Within Stillinger-Weber (force field), Hg4S3Se (P3m1, #156) is found to have a bulk modulus of 64 GPa. Within GGA-PBEsol, Li4CoZnIn2 (R3m) (+1.6% biaxial strain in the (10-10) plane) is found to have a theoretical band gap Eg of 0.00 eV. Ga3AlO6 (Cm, #8) (+2% uniaxial strain along [010], other dimensions held) was studied in GGA-PBEsol, where its elastic strain energy equals 3.914 meV per atom and its uniaxial stress σ (positive in tension) equals 6.496 GPa. Hf2CN (Pmmm, #47) was studied in optB88-vdW (remark: doubtful: it includes the strain energy of another functional's geometry), where its configurational energy (Pm ordering taken as zero) equals -1.321 meV per atom.